First-principles data

We ran r²SCAN+U on Ni3IrO5 (#14) and found that its cell volume per atom is 9.6 Å3/atom. When Sc6Rh8Ir8Ge7 (#225) is calculated with r2SCAN, the cell volume per atom is 15.5 Å3/atom.